First-principles data

## Ru(acac)3(ads) → Ru(CH3C(O)CHC(CH2)O)(acac)2(ads) + H(ads) on CH3-precovered Ru(10-15) (4.1 CH3/nm²), 1.69 nm² cell, acac: acetylacetonate
harmonic transition-state theory on r2SCAN+rVV10//rev-vdW-DF2 results
remark: the same calculation in rev-vdW-DF2 missed its lab check on clean surfaces' barriers; any barrier to entering the layer is left out; may be too fast, as any rise to the separated fragments isn't counted
log10 of the reaction probability per collision from the gas (300 °C, if the layer doesn't block it): 0.0